Simulation summary

RbSrSb in P4/nmm, point defect Si_Sb, site fraction 1/8
functional: N12
total spin moment ms of the cell: 1 μ_B
maximum site-projected spin moment: 0.189 μ_B

scheelite-type BaWO4 in I4_1/a, point defect Ru_W, site fraction 1/8
functional: DFT-r2SCAN
total spin moment ms of the cell: 2 μ_B
maximum site-projected spin moment: 0.927 μ_B

ordered In0.5Ga0.5N in Pm, point defect Zn_Ga (site 2 of 3), site fraction 1/6
functional: PBEsol+D3(BJ)
remark: doubtful
total spin moment ms of the cell: 0.000 μ_B
maximum site-projected spin moment: 0.000 μ_B

double perovskite Ca2NiWO6, point defect Pt_Ni, site fraction 1/4
functional: r²SCAN+rVV10
total spin moment ms of the cell: 6 μ_B
maximum site-projected spin moment: 1.679 μ_B